Simulation summary

optB88-vdW//rev-vdW-DF2 run on reaction Cu(Cp)* → Cu(cyclo[CCHCHCHCH])* + H* on Al/Cu-terminated η2-CuAl(001) (axes b < c < a) (remark: the same calculation in rev-vdW-DF2 missed its lab check) finished: activation barrier relative to the adsorbed reactant = 1.33 eV
optB88-vdW//rev-vdW-DF2 run on splitting of surface-bound RuO4 into adsorbed RuO3 and one oxygen adatom on the aluminum-terminated (100) face of RuAl precovered with 16.7 hydrogen atoms per square nanometer, simulation cell of 1.07 nm² in the surface plane (remark: the same calculation in rev-vdW-DF2 missed its lab check on clean surfaces' barriers; the surface itself rearranges; the layer rearranges into a higher form than its reference, and a lower one may exist; the saddle has no imaginary mode on a rigid slab) finished: activation barrier relative to the adsorbed reactant = 0.85 eV
rev-vdW-DF2 run on Al(C2H5)3* dissociation to Al(C2H5)2* + C2H5* on the Al termination of θ-CuAl2(001) at a precoverage of 6.2 I atoms nm⁻², simulation cell of 1.46 nm² in the surface plane (remark: this method missed its lab check on clean surfaces' barriers) finished: activation barrier relative to the adsorbed reactant = 1.19 eV, ETS − E(gas-phase reactant) = 0.55 eV
optB88-vdW//rev-vdW-DF2 run on reaction AlH3(N(CH3)3)* → AlH3* + N(CH3)3* on Al/Ir-terminated IrAl(110) precovered with 2.9 PF3 per nm², simulation cell of 1.02 nm² in the surface plane (remark: the same calculation in rev-vdW-DF2 missed its lab check on clean surfaces' barriers; a bond is so stretched that an adsorbate may be little more than its pieces; it may split as it lands; only an estimate, as no saddle converged) finished: activation barrier relative to the adsorbed reactant = 0.90 eV
RPBE//rev-vdW-DF2 run on decomposition of adsorbed CCHCCH(O)CH2CH2CC to adsorbed CCCH2CH2CH(C)O and adsorbed CHC on the Ir(100) surface finished: activation barrier relative to the adsorbed reactant = 1.43 eV
RPBE//rev-vdW-DF2 run on reaction Al(CH3CH(CH2)CH3)2(dmap)* → Al(CH3CH(CH2)CH3)(dmap)* + CH3CH(CH2)CH3* on Al-terminated Ni2Al3(10-11), dmap: 1-dimethylamino-2-propoxide finished: activation barrier relative to the adsorbed reactant = 0.51 eV, ETS − E(gas-phase reactant) = 0.41 eV
optB88-vdW//rev-vdW-DF2 run on the reaction CH2CHCH2* → CH2CHCH* + H* on Al-terminated NiAl(100) (remark: the same calculation in rev-vdW-DF2 missed its lab check) finished: activation barrier relative to the adsorbed reactant = 1.29 eV
RPBE//rev-vdW-DF2 run on reaction Rh(EtCp)(chd)* → Rh(cyclo[C(CHCH3)CHCHCHCH])(chd)* + H* on Rh(111) precovered with 5.7 NH per nm², 1.57 nm² cell, chd: 1,3-cyclohexadiene (remark: the barrier may be too high, as the path starts above the reactants' lowest state; the reactant is unbound in this method, so this means little) finished: activation barrier relative to the adsorbed reactant = 2.19 eV
RPBE//rev-vdW-DF2 run on the reaction Co(cyclo[CCHCHCHCH])(CO)2* → Co(CO)2* + cyclo[CCHCHCHCH]* on Co/Si-terminated CoSi2(110) finished: activation barrier relative to the adsorbed reactant = 0.59 eV
r2SCAN+rVV10//rev-vdW-DF2 run on the reaction cyclo[C(CH)CCCHCH]* → CHCCHCHCC* on Al-terminated D023-ZrAl3(110) (remark: the same calculation in rev-vdW-DF2 missed its lab check) finished: activation barrier relative to the adsorbed reactant = 1.70 eV
r2SCAN+rVV10//rev-vdW-DF2 run on the reaction Si2H6* → 2 SiH3* on Si-terminated TaSi2(10-12) precovered with 9.2 Cl per nm², 1.53 nm² cell (remark: the same calculation in rev-vdW-DF2 missed its lab check on clean surfaces' barriers; the surface itself rearranges; the layer rearranges into a lower form than its reference; it may split as it lands; the layer has a lower arrangement that the search missed; counts from the reactant's rearranged layer; the top may be too high, as its layer is in a higher form than the reactant's; may include a further rebuilding of the surface; the layer is metastable; only an estimate, as no saddle converged) finished: activation barrier relative to the adsorbed reactant = 2.91 eV
optB88-vdW//rev-vdW-DF2 run on the reaction MoO2I2* → MoO2I* + I* on Mo(321) precovered with 5.4 Al per nm², 1.11 nm² cell (remark: the same calculation in rev-vdW-DF2 missed its lab check on clean surfaces' barriers; it may split as it lands) finished: activation barrier relative to the adsorbed reactant = 0.28 eV
rev-vdW-DF2 run on decomposition of adsorbed SiCl(CH3)3 to adsorbed SiCl(CH3)2 and adsorbed CH3 on the Cu(111) surface (remark: this method missed its lab check; a lower path, on which other bonds change too, may exist; only an estimate, as no saddle converged) finished: activation barrier relative to the adsorbed reactant = 1.45 eV, ETS − E(gas-phase reactant) = 1.01 eV
optB88-vdW//rev-vdW-DF2 run on SiHCl3* → SiCl3* + H* on a CoSi(100) slab (Co/Si-terminated) with a preadsorbed EtCp coverage of 1.9 nm⁻², simulation cell of 1.56 nm² in the surface plane (remark: the same calculation in rev-vdW-DF2 missed its lab check on clean surfaces' barriers; it may split as it lands) finished: activation barrier relative to the adsorbed reactant = 0.55 eV
RPBE//rev-vdW-DF2 run on Ru(CO)4* → Ru(CO)3* + CO* on NH/Ru(0001) (NH precoverage = 7.9 nm⁻²), simulation cell of 1.02 nm² in the surface plane (remark: a ligand is bound by another atom than usual; the layer rearranges into a higher form than its reference, and a lower one may exist; the top lies below the separated reactants or products) finished: activation barrier relative to the adsorbed reactant = -0.29 eV
rev-vdW-DF2 run on reaction SiH2I2* → SiH2I* + I* on Si-terminated tetragonal MoSi2(112) precovered with 9.7 CO per nm², simulation cell of 1.24 nm² in the surface plane (remark: this method missed its lab check on clean surfaces' barriers; the surface itself rearranges; the layer rearranges into a lower form than its reference; an adsorbed state may be short-lived; the layer has a lower arrangement that the search missed; the barrier may be too high, as the path starts above the reactants' lowest state; counts from the reactant's rearranged layer; the top may be too high, as its layer is in a higher form than the reactant's; may include a further rebuilding of the surface) finished: activation barrier relative to the adsorbed reactant = 2.08 eV
optB88-vdW//rev-vdW-DF2 run on Hf(NH3)I3* dissociation into HfI3* and NH3* on the Hf/N-terminated HfN(100) surface (remark: the same calculation in rev-vdW-DF2 missed its lab check) finished: activation barrier relative to the adsorbed reactant = 0.62 eV
rev-vdW-DF2 run on the reaction Co(CH3C(CH2)CH3)(tmeda)Cl* → Co(tmeda)Cl* + CH3C(CH2)CH3* on Al/Co-terminated CoAl(110), tmeda: tetramethylethylenediamine (remark: this method missed its lab check; a bond is so stretched that an adsorbate may be little more than its pieces) finished: activation barrier relative to the adsorbed reactant = 0.83 eV
rev-vdW-DF2 run on the reaction HI* → H* + I* on Al/Rh-terminated RhAl(110) precovered with 4.9 I per nm², 1.01 nm² cell (remark: this method missed its lab check on clean surfaces' barriers; an adsorbed state may be short-lived; a lower path, on which other bonds change too, may exist) finished: activation barrier relative to the adsorbed reactant = 0.36 eV
RPBE//rev-vdW-DF2 run on SiH3Cl* → SiH3* + Cl* on Ni/Si-terminated NiSi(111) with 6.9 Cl/nm² preadsorbed, simulation cell of 1.16 nm² in the surface plane (remark: the surface itself rearranges; the layer rearranges into a higher form than its reference, and a lower one may exist; DFT didn't follow the whole path; the reactant is unbound in this method, so this means little) finished: activation barrier relative to the adsorbed reactant = 2.28 eV
optB88-vdW//rev-vdW-DF2 run on reaction CpH* → (Cp)* + H* on Si-terminated HfSi(210) (axes b < c < a) (remark: the same calculation in rev-vdW-DF2 missed its lab check; the saddle is mainly another motion than the bond's breaking) finished: activation barrier relative to the adsorbed reactant = 0.36 eV, ETS − E(gas-phase reactant) = -0.76 eV
optB88-vdW//rev-vdW-DF2 run on *SiH3CH3 decomposition to *CH3 + *SiH3 over the Si-terminated (10-12) facet of NbSi2 already covered by 6.5 Br adatoms per nm², simulation cell of 1.53 nm² in the surface plane (remark: the same calculation in rev-vdW-DF2 missed its lab check on clean surfaces' barriers; the surface itself rearranges; an adsorbed state may be short-lived; the layer rearranges into a higher form than its reference, and a lower one may exist) finished: activation barrier relative to the adsorbed reactant = 1.91 eV
r2SCAN+rVV10//rev-vdW-DF2 run on reaction SiIN(C(CH3)(NCH3))(CH3)* → SiN(C(CH3)(NCH3))(CH3)* + I* on Sc/Si-terminated ScSi(010) (axes c < a < b) (remark: the same calculation in rev-vdW-DF2 missed its lab check) finished: activation barrier relative to the adsorbed reactant = 0.03 eV
rev-vdW-DF2 run on splitting of surface-bound AlCl3 into adsorbed AlCl2 and one chlorine adatom on the aluminum-terminated (110) face of Al3Ta precovered with 7.2 bromine atoms per square nanometer, simulation cell of 1.4 nm² in the surface plane (remark: this method missed its lab check on clean surfaces' barriers; the surface itself rearranges; the layer has a lower arrangement that the search missed; may include a further rebuilding of the surface) finished: activation barrier relative to the adsorbed reactant = 0.82 eV